Crystal & Space group & Method & Result \\
\hline
Al$_2$MgPd & Cmcm & r2SCAN & elastic tensor component C$_{11}$ 137 GPa; elastic tensor component C$_{12}$ 66.6 GPa; elastic tensor component C$_{13}$ 86.0 GPa; elastic tensor component C$_{22}$ 152 GPa; elastic tensor component C$_{23}$ 65.9 GPa; elastic tensor component C$_{33}$ 136 GPa \\
C$_{15}$H$_9$F$_5$N$_2$O & P-1 & HSE06 & calculated direct gap E$_g$^dir 2.94 eV; calculated band gap in the presence of spin-orbit coupling 2.86 eV \\
InPd$_6$Sc & P4/mmm & r2SCAN & average interband contribution to Im(ε) in the 800–2500 nm range 32 \\
AuHRb$_2$ & Cmcm & r2SCAN+rVV10 & effective mass of electrons 0.56 mₑ \\